Calculated properties

When tetragonal ZnSnS$_{2}$ (I4/mcm) (on the lattice of SnZnSe2) is calculated with PBEsol, the D(E) averaged from about 0.4 eV below to about 0.4 eV above E$_{F}$ is 0.352 states/eV per atom.
When hexagonal cobalt aluminide (CoAl) (P-6m2) is calculated with revPBE, the D(E) averaged from about 0.2 eV below to about 0.2 eV above E$_{F}$ is 0.636 states/eV per atom, the Fermi-surface average of v$_{F}$ is 4.438 10⁵ m/s, the spin polarisation of the electronic states near the Fermi level is -26.23 % and the maximum atom-resolved spin moment is 0.772 Bohr magnetons.
When tetragonal VTi$_{3}$O$_{8}$ (P-4m2) (+0.8% uniaxial strain along [001]) is calculated with PET-OMat-S (machine-learned potential), the V/N is 11.7 Å^3/atom.
We ran PBE+D3(BJ) on hexagonal MoTaS$_{4}$ (P-6m2) (+1% biaxial strain in the (0001) plane) and found that its cell parameter a is 3.260 Å, its c lattice constant is 11.96 Å, its D$_{calc}$ is 6.109 g/cc, its mean distance to the closest neighbouring atom is 2.442 Å, its d$_{min}$(Ta–first shell) is 2.459 Å and its longest center-to-vertex distance in the Ta coordination polyhedron is 2.459 Å.